gaseous MnCp(CO)2(PH3), name: dicarbonyl(cyclopentadienyl)(phosphine)manganese
functional: ωB97X-D3(BJ)
net atomic charge of manganese in the Hirshfeld scheme: -0.04 e
Hirshfeld charge on the Cp ligand: 0.05 e
net Hirshfeld charge of each carbonyl (CO) ligand: -0.09 e
Hirshfeld charge on PH3: 0.17 e